Computed values

Ti-for-Ni substitution at the CSL interface of NiAl(110) and 3C-SiC(111) (Si-terminated), substituting for Ni 0.9 Å from the interface plane, one solute atom per 1.16 nm², matched at 10:14 surface cells, rotated by 10.9°, SiC strained by 1.4% and -0.6% / r²SCAN (remark: not checked against measurements; an idealized interface, with no sites tried inside the SiC) / segregation energy relative to a substitutional site in bulk NiAl (negative = favorable segregation): -1.43 eV
Mn substituting for Ni at the Σ9 (221)[1-10] symmetric tilt grain boundary in CsCl-type NiAl, one solute atom per 0.74 nm² / PBEsol (remark: not checked against measurements) / segregation energy at the most stable site, relative to a substitutional site in bulk NiAl (negative = favorable segregation): -0.38 eV